compound  space group  system  method  remark  result
MoW2NbS8  P3m1, #156  ε = +2.4% along [1-100], all other strain components zero  HSE06  -  calculated energy gap 0.00 eV
ZrGe5P8  I-4, #82  -  revTPSS  doubtful: it includes the strain energy of another functional's geometry  enthalpy of formation 0.03 eV atom⁻¹